| Formula | System | Functional | Remark | ΔE_rxn per O exchanged for 2 Cl (clean-slab reference, HCl consumed, H₂O formed, negative if favored) [eV] |
|---|---|---|---|---|
| freestanding (011)-oriented Hf₀.₅Zr₀.₅O₂ thin film 8 cation layers thick, cut from the ferroelectric orthorhombic Pca2_1 phase | slab with 1 O replaced per side in a 37 Å² cell (2 Cl per replaced atom), c as the polar axis, Hf planes alternating with Zr planes, positive/negative faces defined as cut | r2SCAN+rVV10 | not checked against measurements; the film left that phase as it relaxed, and what it became depends on the search; rough, as the bare film leaves this phase | -1.872 |